First-principles data

A Hf-for-Mo substitution (Hf_Mo) in molybdenite (molybdenum disulfide) in No. 194 was studied in DD-RSH-CAM, where its distance from the Hf atom to its nearest neighbour, S (charge 0) equals 2.47 Å, its displacement of the Hf atom from the lattice site (charge 0) equals 0.01 Å, its distance from the Hf atom to its nearest neighbour, S (charge -1) equals 2.47 Å, its displacement of the Hf atom from the lattice site (charge -1) equals 0.01 Å, its distance from the Hf atom to its nearest neighbour, S (charge -2) equals 2.48 Å and its displacement of the Hf atom from the lattice site (charge -2) equals 0.00 Å.